[r2SCAN meta-GGA] HfY2O5 [Cmcm, #63], neutral O monovacancy (V(O)): total magnetic moment difference (cell with one vacancy minus perfect cell) = 0.00 Bohr magnetons
[HSE06 hybrid DFT] ZnCdMg14O16 [P4/mmm, #123]: total magnetic moment per atom = 0.00 μ_B/atom
[r2SCAN meta-GGA] Ti2ZrS [Cmcm, #63]: volume = 16.4 Å³ per atom
[r2SCAN meta-GGA] Ru7IrO16 [Immm], (110) surface: E_surf = 1.80 J m⁻²
[r²SCAN+U] monoclinic WFeSr2O6, gap: HSE06, wavelength: 589, thickness: 500: computed Kane energy EP of the lowest direct interband transition = 0.00 eV
[r²SCANh] CrO2 [Pnma, #62]: largest local moment = 1.80 Bohr magnetons, Js = 0.75 T, energetic preference for ferromagnetism over the lowest-lying alternative ordering = 41 meV per magnetic atom [experiment: CrO2 (rutile, P42/mnm): saturation magnetisation = 0.647 T (293 K)]
[r2SCAN meta-GGA] ZnMoTi2 (102) surface [P4/mmm, #123]: WF = 4.40 eV
[r2SCAN meta-GGA] AlLaSi2 [P-3m1, #164]: total magnetic moment per atom = 0.00 μ_B/atom
[the study of a defect (r²SCAN, against HSE06's band edges)] Cu2HgSnS4 [I-42m], interstitial P: energy of formation of the defect with the Fermi energy at the gap centre, in the growth limit that favours it = 2.89 eV, interstitial formation energy at mid-gap (elemental reference) = 2.77 eV
[HSE06 hybrid DFT] ZnSc3N [Pm-3m, #221]: computed electronic band gap = 0.00 eV
[r²SCAN+U] Co7O12As2 [Imma, #74]: ΔEf = -1.39 eV/atom
[r²SCAN+rVV10] L12 AgPt3 (111) surface [Pm-3m, #221]: E_surf = 1.82 J m⁻²
[r2SCAN meta-GGA] Nb4Cu8Y3Sr8SiO32 [P1, #1]: ΔEf = -2.52 eV/atom
[r²SCAN+rVV10] shandite Tl2Rh3S2 (0001) surface: E_surf = 0.78 J m⁻²
[r2SCAN meta-GGA] Ca3La2Pb3 [P63/mcm]: minimum swap energy ΔE_swap over pairs of unlike atoms = 0.22 eV
[r²SCAN+rVV10] NaVO2F2 [P21]: mass per unit volume = 3.21 g cm⁻³, energy relative to competing phases = -26 meV per atom, E_coh per atom = 5.10 eV/atom